Computed values

amorphous InGaZnO4 of low density (5.53 g/cm³), Zn atom (bonded to 4 O; 2.50 Å from the defect) at interstitial H (charge +1; as a hydroxyl; nearest metals Zn at 2.5 Å, Ga at 2.5 Å, Zn at 2.5 Å, Ga at 2.7 Å and Zn at 3.0 Å) by r2SCAN (remark: such values missed their lab check; a learned potential made the glass; the sign means little, as η is near 1) → ⁶⁷Zn quadrupolar coupling constant C_Q 26.2 MHz, asymmetry parameter of the nuclear quadrupole interaction 0.95